Q: What does r²SCAN+rVV10 give for monoclinic UO<sub>2</sub>(H<sub>2</sub>AsO<sub>4</sub>)<sub>2</sub>·H<sub>2</sub>O [C2/c] (remark: without LO-TO splitting)?
A: The top zone-centre optical mode is 3747 cm⁻¹.

Task: estimate the r²SCAN+rVV10 result for triclinic AgRb<sub>2</sub>AsS<sub>4</sub> [P-1] (remark: without LO-TO splitting).
Answer: top zone-centre optical mode 427 cm⁻¹

Task: estimate the PBEsol+U result for ilmenite-type MnCoO<sub>3</sub> (remark: without LO-TO splitting).
Answer: top zone-centre optical mode 630 cm⁻¹

Q: What does DFT-r2SCAN give for CuIn4SnS8 [R3m] (remark: without LO-TO splitting)?
A: The top zone-centre optical mode is 335 cm⁻¹.

Q: What does PBEsol+U give for orthorhombic V<sub>3</sub>SrO<sub>7</sub> [Pnma] (remark: without LO-TO splitting)?
A: The top zone-centre optical mode is 1047 cm⁻¹.

Task: estimate the r²SCAN+rVV10 result for orthorhombic CrBa<sub>2</sub>S<sub>3</sub> [Pnma] (remark: without LO-TO splitting).
Answer: top zone-centre optical mode 318 cm⁻¹

Task: estimate the DFT-r2SCAN result for AgZn2F5 [Cmcm] (remark: without LO-TO splitting).
Answer: top zone-centre optical mode 469 cm⁻¹

Task: estimate the r²SCAN+rVV10 result for Cd4TeSe2S [I-42m] (remark: without LO-TO splitting).
Answer: top zone-centre optical mode 269 cm⁻¹

Q: What does r²SCAN+rVV10 give for antiperovskite Sr3SbN [Pm-3m] (remark: without LO-TO splitting)?
A: The top zone-centre optical mode is 253 cm⁻¹.

Task: estimate the DFT-r2SCAN result for perovskite sodium metaantimonate (remark: without LO-TO splitting).
Answer: top zone-centre optical mode 819 cm⁻¹

Q: What does DFT-r2SCAN give for CuSO4·H2O [P-1] (remark: without LO-TO splitting)?
A: The top zone-centre optical mode is 3455 cm⁻¹.

Q: What does DFT-r2SCAN give for tau-manganese aluminum [P4/mmm] (remark: without LO-TO splitting)?
A: The top zone-centre optical mode is 319 cm⁻¹.

Task: estimate the DFT-r2SCAN result for C54 titanium disilicide (remark: without LO-TO splitting).
Answer: top zone-centre optical mode 443 cm⁻¹

Q: What does DFT-r2SCAN give for rhombohedral BaPbF<sub>6</sub> (barium hexafluoroplumbate(IV)) [R-3] (remark: without LO-TO splitting)?
A: The top zone-centre optical mode is 513 cm⁻¹.

Task: estimate the r²SCAN+U result for Ba2Sm2Fe4O11 [Cmmm] (remark: without LO-TO splitting).
Answer: top zone-centre optical mode 742 cm⁻¹

Q: What does r²SCAN+rVV10 give for In2CrZr2Se6 [C2/m] (remark: has imaginary modes; without LO-TO splitting)?
A: The top zone-centre optical mode is 248 cm⁻¹.